DFT results

Formula	Space group	Method	Formation energy from the elements [eV/atom]
hexagonal VSiC2	P63mc, #186	PBEsol	0.1